DFT results

tetragonal BaCu2O4 in I41/a by HSE06 hybrid DFT → computed Eg 2.23 eV
rhombohedral Mo2O15Te2W in R3c by r2SCAN meta-GGA → computed Eg 2.23 eV
orthorhombic BaBi2HgK2 in Pmc21 by r²SCAN+rVV10 → computed Eg 0.00 eV
rhombohedral BrCa2N in R-3m by HSE06 hybrid DFT → computed Eg 3.52 eV
monoclinic Br7CsInSb in Cm by r²SCAN+rVV10 → computed Eg 2.62 eV
orthorhombic Cl2FSc in Immm by r2SCAN meta-GGA → computed Eg 3.98 eV
tetragonal Be3Ir3PtTc in P4mm by r2SCAN meta-GGA → computed Eg 0.00 eV
cubic Pt3Ta in Pm-3m by r2SCAN meta-GGA → computed Eg 0.00 eV
trigonal BrClGe in P3m1 by r²SCAN+D4 → computed Eg 2.61 eV
monoclinic As2Sr in P21/m by r²SCAN+rVV10 → computed Eg 0.00 eV
SiOF2 in Pnma by r²SCAN+rVV10 → computed Eg 7.36 eV
rhombohedral Au3Rb3Sb2 in R-3m by HSE06 hybrid DFT → computed Eg 1.54 eV
tetragonal Li3NaO4Ti in I4/m by r²SCAN+rVV10 → computed Eg 5.13 eV
tetragonal CoGaRh2 in P4/mmm by r2SCAN meta-GGA → computed Eg 0.00 eV
Bi2InS4Cl in C2/m by HSE06 hybrid DFT → computed Eg 2.43 eV
tetragonal AgBiCs2I6 in I4/m by r²SCAN+rVV10 → computed Eg 1.34 eV
tetragonal Bi2O4TeTh in P4/mmm by HSE06 hybrid DFT → computed Eg 0.22 eV
LuScTeO6 in P312 by HSE06 hybrid DFT → computed Eg 4.88 eV
monoclinic I4Tl2Zn in P21 by HSE06 hybrid DFT → computed Eg 3.70 eV
tetragonal As2Cd in I4122 by HSE06 hybrid DFT → computed Eg 0.92 eV; vs observed: band gap 1.0 eV (298 K)
LiGaH4 in I-42m by DFT (PBEsol) → computed Eg 3.48 eV
tetragonal F4GaRb in P4/mbm by HSE06 hybrid DFT → computed Eg 8.03 eV
Y2AlTaO7 in P21 by HSE06 hybrid DFT → computed Eg 5.11 eV
trigonal O8RbSe2Tl in P321 by HSE06 hybrid DFT → computed Eg 3.59 eV